When Ca₆Co(CN₂)₂N₃ (space group No. 18) is calculated with DFT (r2SCAN), the conduction-band density-of-states effective mass is 1.4 mₑ, the effective density of states in the conduction band at room temperature is 4.2e+19 cm⁻³, the spacing of the two lowest conduction bands in the spin channel of the CBM is 0.00 eV, the mh* is 2.2 mₑ, the density of states effective mass of holes is 6.8 mₑ and the valence-band effective DOS at room temperature is 4.4e+20 cm⁻³.
We ran r2SCAN+rVV10 on C₁₉H₁₅N₃OS (space group No. 4) and found that its conduction-band density-of-states effective mass is 6.1 mₑ, its effective density of states in the conduction band at room temperature is 3.8e+20 cm⁻³, its energy of the next conduction band above the lowest one is 0.00 eV, its mh* is 12 mₑ, its density of states effective mass of holes is 11 mₑ and its valence-band effective DOS at room temperature is 8.9e+20 cm⁻³.
When InWO₄ (space group No. 65) is calculated with r2SCAN+U, the conduction-band density-of-states effective mass is 2.8 mₑ, the effective density of states in the conduction band at room temperature is 1.2e+20 cm⁻³, the spacing of the two lowest conduction bands in the spin channel of the CBM is 0.22 eV, the separation between the spin-up and spin-down conduction band minima is 0.34 eV, the mh* is 1.2 mₑ and the density of states effective mass of holes is 1.7 mₑ.
When AcCdCr₂O₈ (space group No. 119) is calculated with r2SCAN+U, the conduction-band density-of-states effective mass is 2.1 mₑ, the effective density of states in the conduction band at room temperature is 7.7e+19 cm⁻³, the spacing of the two lowest conduction bands in the spin channel of the CBM is 0.18 eV, the mh* is 12 mₑ, the density of states effective mass of holes is 9.3 mₑ and the valence-band effective DOS at room temperature is 7.2e+20 cm⁻³.
When C₁₀H₁₀F₄N₃NbO (space group No. 9) is calculated with r2SCAN+rVV10, the conduction-band density-of-states effective mass is 7.0 mₑ, the effective density of states in the conduction band at room temperature is 4.6e+20 cm⁻³, the energy of the next conduction band above the lowest one is 0.00 eV, the mh* is 9.4 mₑ, the density of states effective mass of holes is 10 mₑ and the valence-band effective DOS at room temperature is 8.5e+20 cm⁻³.
We ran r2SCAN+U on Mg₉V₁₀O₂₄ (space group No. 2) and found that its conduction-band density-of-states effective mass is 6.7 mₑ, its effective density of states in the conduction band at room temperature is 4.3e+20 cm⁻³, its spacing of the two lowest conduction bands in the spin channel of the CBM is 0.00 eV, its separation between the spin-up and spin-down conduction band minima is 0.04 eV, its mh* is 12 mₑ and its density of states effective mass of holes is 7.2 mₑ.
When Cs₂B₄O₅(OH)₄·H₂O (space group No. 2) is calculated with DFT (r2SCAN), the conduction-band density-of-states effective mass is 0.56 mₑ, the effective density of states in the conduction band at room temperature is 1e+19 cm⁻³, the energy of the next conduction band above the lowest one is 1.20 eV, the mh* is 36 mₑ, the density of states effective mass of holes is 14 mₑ and the valence-band effective DOS at room temperature is 1.3e+21 cm⁻³.
When Ca6N3IBr2 (space group P-3m1) is calculated with DFT (r2SCAN), the conduction-band density-of-states effective mass is 1.5 mₑ, the effective density of states in the conduction band at room temperature is 4.4e+19 cm⁻³, the energy of the next conduction band above the lowest one is 0.06 eV, the mh* is 4.9 mₑ, the density of states effective mass of holes is 6.5 mₑ and the valence-band effective DOS at room temperature is 4.1e+20 cm⁻³.
We ran r2SCAN+U on calcium manganite (space group No. 148) and found that its conduction-band density-of-states effective mass is 15 mₑ, its effective density of states in the conduction band at room temperature is 1.5e+21 cm⁻³, its spacing of the two lowest conduction bands in the spin channel of the CBM is 0.08 eV, its mh* is 5.4 mₑ, its density of states effective mass of holes is 11 mₑ and its valence-band effective DOS at room temperature is 9.7e+20 cm⁻³.
We ran DFT (r2SCAN) on Sr₄ZrTi₃O₁₂ (space group No. 123) and found that its conduction-band density-of-states effective mass is 1.3 mₑ, its effective density of states in the conduction band at room temperature is 3.7e+19 cm⁻³, its energy of the next conduction band above the lowest one is 0.04 eV, its mh* is 2.3 mₑ, its density of states effective mass of holes is 6.0 mₑ and its valence-band effective DOS at room temperature is 3.7e+20 cm⁻³.
When Sr₂SnSeS₃ (space group No. 40) is calculated with r2SCAN+rVV10, the conduction-band density-of-states effective mass is 0.47 mₑ, the effective density of states in the conduction band at room temperature is 8.2e+18 cm⁻³, the energy of the next conduction band above the lowest one is 0.30 eV, the mh* is 1.7 mₑ, the density of states effective mass of holes is 2.1 mₑ and the valence-band effective DOS at room temperature is 7.5e+19 cm⁻³.
When Ra2PbF6 (space group Immm) is calculated with DFT (r2SCAN), the conduction-band density-of-states effective mass is 2.1 mₑ, the effective density of states in the conduction band at room temperature is 7.8e+19 cm⁻³, the energy of the next conduction band above the lowest one is 1.01 eV, the mh* is 3.6 mₑ, the density of states effective mass of holes is 6.4 mₑ and the valence-band effective DOS at room temperature is 4.1e+20 cm⁻³.
When C₄H₄N₂O₃ (space group No. 14) is calculated with r2SCAN+rVV10, the conduction-band density-of-states effective mass is 6.8 mₑ, the effective density of states in the conduction band at room temperature is 4.4e+20 cm⁻³, the energy of the next conduction band above the lowest one is 0.00 eV, the mh* is 6.9 mₑ, the density of states effective mass of holes is 14 mₑ and the valence-band effective DOS at room temperature is 1.3e+21 cm⁻³.
When Li₂DySbS₄ (space group No. 10) is calculated with DFT (r2SCAN), the conduction-band density-of-states effective mass is 1.2 mₑ, the effective density of states in the conduction band at room temperature is 3.5e+19 cm⁻³, the energy of the next conduction band above the lowest one is 0.13 eV, the mh* is 0.38 mₑ, the density of states effective mass of holes is 0.48 mₑ and the valence-band effective DOS at room temperature is 8.4e+18 cm⁻³.
When Rb₄Y₃SbS₈ (space group No. 166) is calculated with r2SCAN+rVV10, the conduction-band density-of-states effective mass is 1.1 mₑ, the effective density of states in the conduction band at room temperature is 2.9e+19 cm⁻³, the energy of the next conduction band above the lowest one is 0.00 eV, the mh* is 1.2 mₑ, the density of states effective mass of holes is 5.1 mₑ and the valence-band effective DOS at room temperature is 2.9e+20 cm⁻³.
When BaCa(SO4)2 (space group P-3m1) is calculated with DFT (r2SCAN), the conduction-band density-of-states effective mass is 0.68 mₑ, the effective density of states in the conduction band at room temperature is 1.4e+19 cm⁻³, the energy of the next conduction band above the lowest one is 0.85 eV, the mh* is 2.9 mₑ, the density of states effective mass of holes is 4.8 mₑ and the valence-band effective DOS at room temperature is 2.6e+20 cm⁻³.
We ran DFT (r2SCAN) on Sr₆N₃HCl₂ (space group No. 164) and found that its conduction-band density-of-states effective mass is 1.9 mₑ, its effective density of states in the conduction band at room temperature is 6.7e+19 cm⁻³, its energy of the next conduction band above the lowest one is 0.05 eV, its mh* is 16 mₑ, its density of states effective mass of holes is 22 mₑ and its valence-band effective DOS at room temperature is 2.6e+21 cm⁻³.
We ran r2SCAN+U+rVV10 on TlPuTiCl₆ (space group No. 15) and found that its conduction-band density-of-states effective mass is 14 mₑ, its effective density of states in the conduction band at room temperature is 1.4e+21 cm⁻³, its spacing of the two lowest conduction bands in the spin channel of the CBM is 0.00 eV, its separation between the spin-up and spin-down conduction band minima is 1.68 eV, its mh* is 24 mₑ and its density of states effective mass of holes is 12 mₑ.
We ran r2SCAN+rVV10 on CaSn₃Cl₈ (space group No. 166) and found that its conduction-band density-of-states effective mass is 1.2 mₑ, its effective density of states in the conduction band at room temperature is 3.1e+19 cm⁻³, its energy of the next conduction band above the lowest one is 0.65 eV, its mh* is 1.9 mₑ, its density of states effective mass of holes is 5.1 mₑ and its valence-band effective DOS at room temperature is 2.9e+20 cm⁻³.
We ran DFT (r2SCAN) on K₃TmSi₂O₇ (space group No. 193) and found that its conduction-band density-of-states effective mass is 0.57 mₑ, its effective density of states in the conduction band at room temperature is 1.1e+19 cm⁻³, its energy of the next conduction band above the lowest one is 0.55 eV, its mh* is 2.1 mₑ, its density of states effective mass of holes is 2.4 mₑ and its valence-band effective DOS at room temperature is 9.5e+19 cm⁻³.
When Ba₄Nb₂WO₁₂ (space group No. 160) is calculated with DFT (r2SCAN), the conduction-band density-of-states effective mass is 1.4 mₑ, the effective density of states in the conduction band at room temperature is 3.9e+19 cm⁻³, the energy of the next conduction band above the lowest one is 0.08 eV, the mh* is 5.3 mₑ, the density of states effective mass of holes is 12 mₑ and the valence-band effective DOS at room temperature is 1e+21 cm⁻³.
We ran r2SCAN+rVV10 on C₁₆H₁₉BrO₃ (space group No. 2) and found that its conduction-band density-of-states effective mass is 12 mₑ, its effective density of states in the conduction band at room temperature is 1e+21 cm⁻³, its energy of the next conduction band above the lowest one is 0.12 eV, its mh* is 11 mₑ, its density of states effective mass of holes is 11 mₑ and its valence-band effective DOS at room temperature is 9.8e+20 cm⁻³.
We ran r2SCAN+U+rVV10 on CsLiMoBr₆ (space group No. 5) and found that its conduction-band density-of-states effective mass is 4.7 mₑ, its effective density of states in the conduction band at room temperature is 2.5e+20 cm⁻³, its spacing of the two lowest conduction bands in the spin channel of the CBM is 2.01 eV, its separation between the spin-up and spin-down conduction band minima is 1.45 eV, its mh* is 6.4 mₑ and its density of states effective mass of holes is 2.8 mₑ.
When SrNb₈O₁₄ (space group No. 55) is calculated with DFT (r2SCAN), the conduction-band density-of-states effective mass is 2.7 mₑ, the effective density of states in the conduction band at room temperature is 1.1e+20 cm⁻³, the energy of the next conduction band above the lowest one is 0.00 eV, the mh* is 4.4 mₑ, the density of states effective mass of holes is 8.5 mₑ and the valence-band effective DOS at room temperature is 6.2e+20 cm⁻³.
When Mn₄(P₄O₁₃)(PO₄)(P₂O₇) (space group No. 2) is calculated with r2SCAN+U, the conduction-band density-of-states effective mass is 3.4 mₑ, the effective density of states in the conduction band at room temperature is 1.6e+20 cm⁻³, the spacing of the two lowest conduction bands in the spin channel of the CBM is 0.05 eV, the separation between the spin-up and spin-down conduction band minima is 1.28 eV, the mh* is 4.1 mₑ and the density of states effective mass of holes is 2.9 mₑ.
We ran DFT (r2SCAN) on gamma-sodium aluminate and found that its conduction-band density-of-states effective mass is 0.44 mₑ, its effective density of states in the conduction band at room temperature is 7.4e+18 cm⁻³, its energy of the next conduction band above the lowest one is 3.15 eV, its mh* is 3.4 mₑ, its density of states effective mass of holes is 3.0 mₑ and its valence-band effective DOS at room temperature is 1.3e+20 cm⁻³.
When CuH₂P₂O₇ (space group No. 15) is calculated with r2SCAN+rVV10, the conduction-band density-of-states effective mass is 22 mₑ, the effective density of states in the conduction band at room temperature is 2.6e+21 cm⁻³, the spacing of the two lowest conduction bands in the spin channel of the CBM is 3.06 eV, the mh* is 11 mₑ, the density of states effective mass of holes is 10 mₑ and the valence-band effective DOS at room temperature is 8.1e+20 cm⁻³.
When Y₂Cu₂O₂TeSe (space group No. 99) is calculated with DFT (r2SCAN), the conduction-band density-of-states effective mass is 0.36 mₑ, the effective density of states in the conduction band at room temperature is 5.5e+18 cm⁻³, the energy of the next conduction band above the lowest one is 1.02 eV, the mh* is 0.61 mₑ, the density of states effective mass of holes is 3.5 mₑ and the valence-band effective DOS at room temperature is 1.7e+20 cm⁻³.
We ran DFT (r2SCAN) on Cu2(AsO4)Cl (space group P21/m) and found that its conduction-band density-of-states effective mass is 8.5 mₑ, its effective density of states in the conduction band at room temperature is 6.2e+20 cm⁻³, its spacing of the two lowest conduction bands in the spin channel of the CBM is 0.00 eV, its mh* is 1.8 mₑ, its density of states effective mass of holes is 4.2 mₑ and its valence-band effective DOS at room temperature is 2.2e+20 cm⁻³.
We ran r2SCAN+U on Sr₂Ni(PO₄)₂ (space group No. 14) and found that its conduction-band density-of-states effective mass is 15 mₑ, its effective density of states in the conduction band at room temperature is 1.4e+21 cm⁻³, its spacing of the two lowest conduction bands in the spin channel of the CBM is 0.00 eV, its separation between the spin-up and spin-down conduction band minima is 0.24 eV, its mh* is 8.6 mₑ and its density of states effective mass of holes is 5.5 mₑ.
When PrCdSbO (space group P4/nmm) is calculated with DFT (r2SCAN), the conduction-band density-of-states effective mass is 2.5 mₑ, the effective density of states in the conduction band at room temperature is 1e+20 cm⁻³, the energy of the next conduction band above the lowest one is 0.00 eV, the mh* is 0.38 mₑ, the density of states effective mass of holes is 2.5 mₑ and the valence-band effective DOS at room temperature is 9.7e+19 cm⁻³.
When C₁₀H₃₂CuN₂O₁₄P₄ (space group No. 2) is calculated with r2SCAN+rVV10, the conduction-band density-of-states effective mass is 15 mₑ, the effective density of states in the conduction band at room temperature is 1.4e+21 cm⁻³, the spacing of the two lowest conduction bands in the spin channel of the CBM is 3.45 eV, the separation between the spin-up and spin-down conduction band minima is 3.45 eV, the density of states effective mass of holes is 10 mₑ and the valence-band effective DOS at room temperature is 8.3e+20 cm⁻³.